r2SCAN meta-GGA gives a F interstitial defect (F_i) in Pd8Cu2In (space group C2/m) a F binding energy (one added atom) of 0.14 eV, a lattice volume expansion due to a single fluorine interstitial of 14.5 Å3 and a net cell magnetic moment change ΔM for one added F atom of 0.00 μ_B.
r2SCAN meta-GGA gives a F interstitial defect (F_i) in ThFeAsN (space group P4/nmm) a F binding energy (one added atom) of 2.33 eV, a lattice volume expansion due to a single fluorine interstitial of 18.5 Å3 and a net cell magnetic moment change ΔM for one added F atom of 1 μ_B.
r2SCAN meta-GGA predicts that interstitial F in TaNb2B4 (space group Immm) has a F binding energy (one added atom) of -1.63 eV, a lattice volume expansion due to a single fluorine interstitial of 11.5 Å3 and a net cell magnetic moment change ΔM for one added F atom of 0.00 μ_B.
r2SCAN meta-GGA predicts that a F interstitial defect (F_i) in CoNi3Si4 (space group P21/m) has a F binding energy (one added atom) of -0.37 eV, a lattice volume expansion due to a single fluorine interstitial of 15.0 Å3 and a net cell magnetic moment change ΔM for one added F atom of 0.00 μ_B.
r2SCAN meta-GGA gives interstitial F in Ga2MoO6 (space group P42/mnm) (remark: with one O atom pushed out of its site, may include the filling of a band, with the framework broken) a F binding energy (one added atom) of -0.41 eV.
r2SCAN meta-GGA gives a F interstitial defect (F_i) in HfZrN2 (space group R-3m) a F binding energy (one added atom) of 0.39 eV, a lattice volume expansion due to a single fluorine interstitial of 11.6 Å3 and a net cell magnetic moment change ΔM for one added F atom of 0.00 μ_B.
r2SCAN meta-GGA gives a F interstitial defect (F_i) in Sn2GeSi (space group I-42d) (remark: may include the filling of a band) a F binding energy (one added atom) of 2.37 eV.
r2SCAN meta-GGA predicts that interstitial F in Sr4Pd5Zn3 (space group P-6m2) has a F binding energy (one added atom) of 4.48 eV, a lattice volume expansion due to a single fluorine interstitial of 8.6 Å3 and a net cell magnetic moment change ΔM for one added F atom of 0.00 μ_B.
r2SCAN meta-GGA predicts that a F interstitial defect (F_i) in vanadium(II) sulfide (space group P63/mmc) (remark: with the framework broken) has a F binding energy (one added atom) of 0.59 eV.
r2SCAN meta-GGA predicts that interstitial F in Ni3Si4 (space group R-3m) (remark: with the framework broken) has a F binding energy (one added atom) of 1.86 eV.
r2SCAN meta-GGA gives a F interstitial defect (F_i) in TiNiP (space group Pnma) a F binding energy (one added atom) of -0.08 eV, a lattice volume expansion due to a single fluorine interstitial of 12.3 Å3 and a net cell magnetic moment change ΔM for one added F atom of 0.00 μ_B.
r2SCAN meta-GGA gives interstitial F in YZr5N4 (space group C2/m) a F binding energy (one added atom) of 3.85 eV, a lattice volume expansion due to a single fluorine interstitial of 1.5 Å3 and a net cell magnetic moment change ΔM for one added F atom of 0.00 μ_B.
r2SCAN meta-GGA predicts that a F interstitial defect (F_i) in EuNiIn5 (space group P4/mmm) has a F binding energy (one added atom) of 3.07 eV, a lattice volume expansion due to a single fluorine interstitial of 4.9 Å3 and a net cell magnetic moment change ΔM for one added F atom of 0.00 μ_B.
r2SCAN meta-GGA gives interstitial F in Ti3P-type Nb3Si (space group P42/n) a F binding energy (one added atom) of 1.57 eV, a lattice volume expansion due to a single fluorine interstitial of 10.6 Å3 and a net cell magnetic moment change ΔM for one added F atom of 0.00 μ_B.
r2SCAN meta-GGA gives a F interstitial defect (F_i) in HfZr2C2 (space group C2/c) a F binding energy (one added atom) of 4.64 eV, a lattice volume expansion due to a single fluorine interstitial of 1.3 Å3 and a net cell magnetic moment change ΔM for one added F atom of 0.00 μ_B.
r2SCAN meta-GGA predicts that a F interstitial defect (F_i) in CoAl4 (space group Cmmm) (remark: with a doubt in its output) has a F binding energy (one added atom) of 2.82 eV.
r2SCAN meta-GGA predicts that interstitial F in ZrGe2 (space group Cmcm) (remark: sensitive to the k-mesh) has a F binding energy (one added atom) of 1.02 eV.
r2SCAN meta-GGA gives a F interstitial defect (F_i) in CaMg4Au2 (space group P42/mnm) a F binding energy (one added atom) of 4.79 eV, a lattice volume expansion due to a single fluorine interstitial of 6.3 Å3 and a net cell magnetic moment change ΔM for one added F atom of 0.00 μ_B.
r2SCAN meta-GGA gives a F interstitial defect (F_i) in NiAs-type aluminum monophosphide (space group P63/mmc) (remark: with the framework broken) a F binding energy (one added atom) of 2.47 eV.
r2SCAN meta-GGA predicts that a F interstitial defect (F_i) in FeNi7 (space group Fm-3m) has a F binding energy (one added atom) of -1.02 eV, a lattice volume expansion due to a single fluorine interstitial of 15.2 Å3 and a net cell magnetic moment change ΔM for one added F atom of 0.84 μ_B.
r2SCAN meta-GGA gives a F interstitial defect (F_i) in Ba3Nb16O23 (space group Cmmm) a F binding energy (one added atom) of 1.87 eV, a lattice volume expansion due to a single fluorine interstitial of 11.1 Å3 and a net cell magnetic moment change ΔM for one added F atom of 0.00 μ_B.
DFT (PBEsol) gives a F interstitial defect (F_i) in BaNb7O9 (space group P4/mmm) a F binding energy (one added atom) of 1.44 eV, a lattice volume expansion due to a single fluorine interstitial of 3.1 Å3 and a net cell magnetic moment change ΔM for one added F atom of 0.00 μ_B.
r2SCAN meta-GGA gives a F interstitial defect (F_i) in Hf3Sn (space group I4/mmm) a F binding energy (one added atom) of 3.05 eV, a lattice volume expansion due to a single fluorine interstitial of 7.0 Å3 and a net cell magnetic moment change ΔM for one added F atom of 0.00 μ_B.
r2SCAN meta-GGA predicts that interstitial F in FeAl3Si2 (space group Pbcn) has a F binding energy (one added atom) of 2.75 eV, a lattice volume expansion due to a single fluorine interstitial of 10.7 Å3 and a net cell magnetic moment change ΔM for one added F atom of 0.00 μ_B.
r2SCAN meta-GGA gives a F interstitial defect (F_i) in V8C7 (space group P4332) a F binding energy (one added atom) of 2.87 eV, a lattice volume expansion due to a single fluorine interstitial of 5.3 Å3 and a net cell magnetic moment change ΔM for one added F atom of 0.00 μ_B.
r2SCAN meta-GGA gives a F interstitial defect (F_i) in monoclinic dysprosium sesquioxide (remark: with the framework broken) a F binding energy (one added atom) of 1.33 eV.
r2SCAN meta-GGA predicts that interstitial F in Pd6Al5 (space group Immm) (remark: with the framework broken) has a F binding energy (one added atom) of 2.47 eV.
r2SCAN meta-GGA predicts that a F interstitial defect (F_i) in Hf4TaN4 (space group I4/m) has a F binding energy (one added atom) of 1.97 eV, a lattice volume expansion due to a single fluorine interstitial of 6.4 Å3 and a net cell magnetic moment change ΔM for one added F atom of 0.00 μ_B.
r2SCAN meta-GGA predicts that interstitial F in MgZr4N5 (space group I4/m) has a F binding energy (one added atom) of 0.66 eV, a lattice volume expansion due to a single fluorine interstitial of 11.4 Å3 and a net cell magnetic moment change ΔM for one added F atom of 0.00 μ_B.
r2SCAN meta-GGA predicts that interstitial F in NbAsTe (space group Immm) (remark: with the framework broken) has a F binding energy (one added atom) of 1.37 eV.
DFT (PBEsol) gives a F interstitial defect (F_i) in magnesium heptaboride (space group Imma) (remark: may include the filling of a band) a F binding energy (one added atom) of 1.27 eV.
r2SCAN+rVV10 predicts that a F interstitial defect (F_i) in Zn2TeSe (space group R3m) (remark: may include the filling of a band) has a F binding energy (one added atom) of 2.07 eV.